Simulation summary

| formula | symmetry | case | theory | remark | result |
|---|---|---|---|---|---|
| Mg2SSe | R-3m | (11-20) surface, 3.8 Å film | PBEsol | - | average nearest-neighbor distance 2.416 Å; distance between the top and bottom atomic planes of the slab 2.451 Å; closest atom–atom distance 2.386 Å |
| MgZn2O3 | P3m1, no. 156 | Au-on-Mg substitution (Au_Mg), +0.75% equibiaxial strain in (0001) ∥ cubic {111}, replacing 1 in every 4 | PBE | - | total spin magnetic moment of the cell 1 μ_B; highest spin magnetic moment among all atomic sites 0.356 μ_B |
| Ti3WAl8 | Amm2, no. 38 | Zr-on-Ti substitution (Zr_Ti) (site 2 of 3), 1-in-9 replacement | PBE | - | density of states N(E) averaged over approximately EF ± 0.4 eV 0.511 states/eV per atom |
| Mo6IrCu | P4/mmm, no. 123 | W-on-Mo substitution (W_Mo) (next to 4 Ir and 8 Mo), 8.33% W-doped | PBE | - | density of states N(E) averaged over approximately EF ± 0.4 eV 0.844 states/eV per atom |
| alpha-ZrSi | Pnma, no. 62 | (001)-oriented surface, film thickness 7.9 Å | PBEsol | - | vacuum work function 3.95 eV |
| TiMoSe4 | P-6m2 | I substituting for Se (next to 3 Mo), 1 in 16 | rev-vdW-DF2 | - | density of states N(E) averaged over approximately EF ± 0.4 eV 0.274 states/eV per atom |
| In2Si2O7 | C2/m, no. 12 | - | LDA | - | average nearest-neighbor distance around In (CN = 6) 2.154 Å |
| Ga2Al3P3As2 | Cm, no. 8 | neutral Ga-site vacancy (V_Ga) (next to 2 As and 2 P), simulation box of 30 atoms | PBE | - | average outward displacement of the defect's nearest neighbors -0.121 Å; maximum atomic displacement in the host lattice 0.208 Å |
| GaAlInP3 | P3m1 | - | r²SCAN | - | computed max. energy gap near EF 1.510 eV; computed E_LUMO − E_HOMO 1.510 eV |
| Mg2Cd4Zn4TeS9 | Cm, no. 8 | short dopant–dopant distance | PBE | doubtful: the cells may differ in a second way, such as a distortion that only some of them made, so their differences needn't come from the stated change | computed max. energy gap near EF 1.229 eV; computed E_LUMO − E_HOMO 1.229 eV |
| YSc5In2N8 | R3m, no. 160 | Si-on-N substitution (Si_N) (site 7 of 8), 1-in-24 replacement | PBE | - | substitution energy E_sub 4.76 eV |
| HfTiNbN3 | C2 | - | r²SCAN | - | density of states N(E) averaged over approximately EF ± 0.4 eV 0.362 states/eV per atom |
| S | P3_121, no. 152 | substitutional Bi dopant (Bi_S), 1-in-27 replacement | r2SCAN+D4 | - | computed E_LUMO − E_HOMO 1.248 eV |
| ordered In0.75Ga0.25N | P3m1, no. 156 | neutral In antisite on the Ga site (In_Ga) (site 2 of 2), 48-atom cell, chemical potentials of the pure elements | PBEsol | - | defect formation energy 0.61 eV |
| In2AlAs2Sb | P3m1, no. 156 | (11-20)-oriented surface, film thickness 6.5 Å | r²SCAN | - | E_vac − E_VBM 5.19 eV |
| Al3GaAs2Sb2 | Pmm2, no. 25 | - | PBEsol | - | volume 25.9 A^3/atom |